Simulation summary

Q: What does HSE give for Ni7Ge (space group Fm-3m, cubic)?
A: The density of states within about 0.2 eV of the Fermi level is 0.369 states/eV per atom, the spin polarisation near the Fermi level is -33.74 % and the largest spin moment on one atom is 0.846 μB.